## rhombohedral NdOF [R-3m], (11-20) surface, 3.9 Å film
HSEsol results
E$_{vac}$ − E$_{CBM}$: 1.1 eV

## ZrCa$_2$O$_4$ [Pbam], (010) facet, 9.8 Å thick
DFT-r2SCAN results
E$_{vac}$ − E$_{CBM}$: 1.2 eV

## MgBaAsF [P4/nmm], (100) facet, 13.1 Å thick
TASK results
E$_{vac}$ − E$_{CBM}$: 0.9 eV

## orthorhombic Au2 Ba1 Ge1 Te4 [I222], (0 1 0) facet, 15.9 Å film
DFT (LDA) results
E$_{vac}$ − E$_{CBM}$: 4.9 eV

## ordered Mg$_{0.5}$Cd$_{0.25}$Hg$_{0.25}$Te [P3m1], (11$\bar{2}$0) facet, 6.9 Å thick
DFT-PBEsol results
E$_{vac}$ − E$_{CBM}$: 3.6 eV

## InAgGeO$_4$ [I$\bar{4}$], (100) facet, 13.5 Å thick
SOGGA results
E$_{vac}$ − E$_{CBM}$: 6.2 eV

## Cd3Hg2STe4 [R3m], (11-20) surface, 4.5 Å film
DFT-HSE06 results
E$_{vac}$ − E$_{CBM}$: 3.3 eV

## MgS2 [Pa-3], (001) surface, 6.1 Å film
DFT-r2SCAN results
E$_{vac}$ − E$_{CBM}$: 3.1 eV

## AsP5, Sb substituting for P (site 2 of 5) in a sheet, 1 in 25
HSEsol results
remark: doubtful
E$_{vac}$ − E$_{CBM}$: 3.9 eV

## KHSe$_3$ [P$\bar{1}$], (100) facet, 6.3 Å thick
DFT-HSE06 results
E$_{vac}$ − E$_{CBM}$: 3.1 eV

## TiSrN$_2$ [P4/nmm], (100) facet, 5.8 Å thick
HSE12+SOC results
E$_{vac}$ − E$_{CBM}$: 1.4 eV

## ZrSHBr [R3m], sheet, 2L
HSEsol results
remark: doubtful
E$_{vac}$ − E$_{CBM}$: 5.9 eV

## RbZnP [P-6m2], (11-20) surface, 12.2 Å film
r²SCAN+D3(BJ) results
E$_{vac}$ − E$_{CBM}$: 2.0 eV

## SrN$_6$ [Fddd], (010) facet, 5.7 Å thick
DFT (LDA) results
E$_{vac}$ − E$_{CBM}$: 2.3 eV

## MoSSe [Pnnm], sheet, 1 layer
r²SCAN+rVV10 results
E$_{vac}$ − E$_{CBM}$: 4.0 eV

## SrCl4 [P-1], (100) surface, 10.2 Å film
PBEsol+D3(BJ) results
E$_{vac}$ − E$_{CBM}$: 4.8 eV

## Al$_2$InNAs$_2$, (11-20) film, ≈8-Å-thick layer, indices in the ordered crystal's lattice basis
TASK results
E$_{vac}$ − E$_{CBM}$: 3.8 eV

## CrCu$_2$Se$_4$ [I$\bar{4}$2m], sheet, 1L
r²SCAN+rVV10 results
E$_{vac}$ − E$_{CBM}$: 4.8 eV

## AlYO$_3$ perovskite, (001) facet, 5.2 Å thick
HSE12 results
E$_{vac}$ − E$_{CBM}$: 1.6 eV

## Ge2PtS2Te2 [C2/m], sheet, 1 layer
HSE06+D3 results
E$_{vac}$ − E$_{CBM}$: 4.7 eV

## ordered GaP$_{0.6}$As$_{0.4}$ [Imm2], (100) facet, 7.8 Å thick
LDA+SOC results
E$_{vac}$ − E$_{CBM}$: 4.3 eV

## InCdLiSe$_3$ [Cm], (010) facet, 6.3 Å thick
DFT-r2SCAN results
E$_{vac}$ − E$_{CBM}$: 4.0 eV

## IrCuS$_2$ [R$\bar{3}$m], (11$\bar{2}$0) facet, 7.1 Å thick
r²SCAN+SOC results
E$_{vac}$ − E$_{CBM}$: 4.8 eV

## CsHg2GaSe4 [I222], (001) surface, 9.1 Å film
SG4 results
E$_{vac}$ − E$_{CBM}$: 3.6 eV